First-principles data

tetragonal BTO in P4mm, As-for-O substitution (AsO), site 1b, first coordination shell 2 × Ti, average site–Ti distance 2.05 Å by r2SCAN (remark: the perfect host is probably unstable at 0 K) -> d_min(As–Ti), q = -1 2.26 angstrom, As off-site displacement, q = -1 0.08 angstrom